interstitial H near the interface of amorphous SiO2 on amorphous InGaZnO4 (model 2) (5.0 Å into the amorphous SiO2 from interface 2, bonded to 1 O at charge +1, bonded to 1 Si at charge -1) was studied in hybrid DFT (HSE06) (remark: one site in one model; one charge is only metastable; this method missed its lab check), where its defect level (+1/0) above E_V of a-InGaZnO4 equals 5.28 eV, its E_c − E(+1/0), amorphous InGaZnO4 equals -2.66 eV, its defect level (+1/0) above E_V of a-SiO2 equals 6.29 eV, its E_c − E(+1/0), amorphous SiO2 equals 1.19 eV, its defect level (+1/-1) above E_V of a-InGaZnO4 equals 3.55 eV and its E_c − E(+1/-1), amorphous InGaZnO4 equals -0.93 eV.